DFT results

Compound & Symmetry & Functional & ρ [g/cm^3] & ΔE vs. competing phases [meV/atom] \\
\hline
AuSCl & P2₁/c & rev-vdW-DF2 & 5.88 & 12 \\